At the HSE06 on r²SCAN geometries level, the metal with the most spin at an O vacancy holding one H (charge 0; with one electron trapped on metals) in amorphous InGaZnO4 (cooled at 270 K/ps) (remark: not checked against measurements; a learned potential made the glass; this method's Ga and In couplings were 30 to 70% too small in two measured radicals; the isotropic part lacks core polarization; such forms are almost never the stable ones; some sites may ionize in a larger cell; some sites aren't minima in HSE06) shows an isotropic ¹¹⁵In hyperfine coupling (mean over 8 sites where that is In) of 5477 MHz, a minimum isotropic ¹¹⁵In hyperfine coupling constant among 8 sites where that atom is In of 3361 MHz, a highest ¹¹⁵In Fermi contact hyperfine coupling over 8 sites where the metal in question is In of 7475 MHz, a scatter (1σ) of the isotropic ¹¹⁵In hyperfine coupling (over 8 sites where that is In) of 1355 MHz, an isotropic ¹¹⁵In hyperfine coupling (mean over the 3 sites where it's bonded to 3 O) of 5350 MHz and an isotropic ¹¹⁵In hyperfine coupling (mean over the 3 sites where it's bonded to 4 O) of 6670 MHz.

According to rev-vdW-DF2, the reaction RuF* → Ru* + F* on Ru(0001) precovered with 5.9 I per nm² (1.02 nm² cell) (remark: this method puts whole depositions too far uphill) has a reaction energy E_rxn, non-interacting separate adsorbates of 0.00 eV.